IrSnGe (F-43m) | r²SCAN | elastic tensor component C11 180 GPa | elastic tensor component C12 119 GPa | elastic tensor component C44 22.2 GPa
Y2Al3Si2 (C2/m) | r²SCAN | elastic tensor component C11 193 GPa | elastic tensor component C12 52.1 GPa | elastic tensor component C13 30.2 GPa | elastic tensor component C22 172 GPa | elastic tensor component C23 63.3 GPa | elastic tensor component C33 171 GPa
Hf2ON2 (P1) | r²SCAN | elastic tensor component C11 374 GPa | elastic tensor component C12 152 GPa | elastic tensor component C13 150 GPa | elastic tensor component C22 373 GPa | elastic tensor component C23 154 GPa | elastic tensor component C33 374 GPa
CoIr (C2/m) | r²SCAN | elastic tensor component C11 432 GPa | elastic tensor component C12 168 GPa | elastic tensor component C13 176 GPa | elastic tensor component C22 487 GPa | elastic tensor component C23 184 GPa | elastic tensor component C33 425 GPa